Calculations on a Fe interstitial defect in GaAs (charge +2, spin 2, about C3v symmetry, nucleus: As with 1 Fe at 2.48 Å and 4 Ga at 2.51 to 2.55 Å, 2.48 Å from the atom with the most spin, mean of 3 alike) with DD-PBE0 on HSE06 geometries (remark: the isotropic part lacks core polarization) yield an isotropic ⁷⁵As hyperfine coupling a of 5.29 MHz and an axial ⁷⁵As hyperfine coupling b (A∥ = a + 2b) of 4.99 MHz.